Calculated properties

SnSi5 (P3m1), +3% biaxial strain in the (0001) plane by LDA (remark: doubtful: the gap is so narrow that the bands may be crossed or inverted) => calculated min. direct gap 0.183 eV
Rb4SiCN4 (C2/m) by PBEsol => calculated min. direct gap 1.136 eV
cubic diamond (carbon), uniaxially strained by +1.2% along [111] by HSE06 => calculated min. direct gap 6.699 eV [expt.: unstrained C (diamond, Fd-3m): smallest direct gap 7.3 eV]
GaPOS3 (P1), uniaxially strained by +1.2% along [001] by HSE06 => calculated min. direct gap 4.253 eV
K2PdH6 (Fm-3m), on the lattice of Rb2PdH6 by HSE06 => calculated min. direct gap 4.656 eV
IrSbP (P2_1/c), under biaxial strain of -3% in the (001) plane by r²SCAN+SOC => calculated min. direct gap 1.118 eV
Hf2SnS2Se4 (P3m1), (0001)-plane biaxial strain: +3%, cell clamped out of plane by HSE06+D3(BJ) => calculated min. direct gap 2.161 eV, strain energy per atom 20.45 meV atom⁻¹, mean in-plane stress σ∥ (positive = tensile) 4.512 GPa
Al3PSb2 (I-4m2), under 3 GPa pressure by LAK => calculated min. direct gap 1.423 eV
SrPb3S4 (R-3m) by r2SCAN => calculated min. direct gap 1.246 eV
Rb2GeF2Cl4 (C2/m) by r2SCAN => calculated min. direct gap 3.665 eV
In3Al2P4As (R3m), on the lattice of Ga3Al2P4As by HSE06 => calculated min. direct gap 2.565 eV
ScSnIO6 (P312) by r2SCAN => calculated min. direct gap 1.569 eV